Calculated properties

PBE run on AlLa2O12Sc3Y2 in P-4 (remark: doubtful: it includes the strain energy of another functional's geometry) finished: enthalpy of mixing ΔH_mix from the I-42m end members LaYAl2O6 and LaYSc2O6 = 9.031 meV atom⁻¹